According to r2SCAN+rVV10 shifted to the HSE06 gap, orthorhombic lead selenide (Cmcm) has a calculated optical absorption onset relative to Eg of 0.04 eV, a lowest photon energy with direct absorption coefficient α_dir ≥ 10 μm⁻¹ of 1.84 eV, a direct absorption coefficient at 589 nm of 19 per μm and an ideal solar cell efficiency for a 0.5 μm thick absorber with direct absorption only of 31.6 %.